{"compound": "tetragonal CaPd₄P₂(001) surface", "space_group": "P4₂/mnm", "system": "9.2 Å film", "method": "r2SCAN+D3(BJ)", "work function [eV]": 4.16}
{"compound": "CoCuO3", "space_group": "R-3", "system": "(11-20) surface, 7.2 Å film", "method": "HSE06", "largest single-site spin moment (m_max) [μB]": 1.258}
{"compound": "trigonal ordered In₀.₂₅Al₀.₇₅As", "space_group": "P3m1", "system": "neutral missing As atom (site 2 of 4), 32-atom cell", "method": "DD-r2SCANH", "remark": "doubtful", "M_tot per cell [μB]": 0.500, "largest single-site spin moment (m_max) [μB]": 0.043}
{"compound": "rhombohedral Ba₅Sr₂(112̄0) surface", "space_group": "R3̄m", "system": "6.8 Å film", "method": "BEEF-vdW", "remark": "doubtful: it includes the strain energy of another functional's geometry", "γ_surf [J/m^2]": 0.34}